Simulation summary

Compound & Space group & Method & Result \\
\hline
Ba3NpN4 & #31 & r²SCAN & nearest neighbours (Np–N) 1.99 Å; nearest neighbours (Ba–N) 2.75 Å \\
BaSrAuSi3 & Fmmm & r²SCAN & volume 25.0 Å³ per atom \\
Ba2ScAlO5 & #8 & r²SCAN & distance to the next valence band 0.05 eV \\
BaPdAg2 & #63 & r²SCAN & absorption of a small sphere in water (400 to 700 nm) 24 μm²/μm³; absorption of a small sphere in water (700 to 1350 nm) 7.7 μm²/μm³ \\
KNaMnSi4O10 & #2 & r²SCAN+U & largest spin moment within a sphere 4.16 μB \\
Nb5PdPt4 & #123 & r²SCAN & absorption of a small sphere in water (400 to 700 nm) 13 μm²/μm³; absorption of a small sphere in water (700 to 1350 nm) 4.0 μm²/μm³ \\
Mg16VAl12 & #160 & r²SCAN & nearest neighbours (Al–Al) 2.64 Å; nearest neighbours (Mg–V) 2.85 Å; nearest neighbours (Mg–Al) 2.87 Å; nearest neighbours (Mg–Mg) 3.01 Å \\
YAgIn3 & #107 & r²SCAN & states at the Fermi level per eV per atom of its element (Y 4d) 0.49; states at the Fermi level per eV per atom of its element (Ag 4d) 0.027; states at the Fermi level per eV per atom of its element (In 5s) 0.018; states at the Fermi level per eV per atom of its element (In 5p) 0.13 \\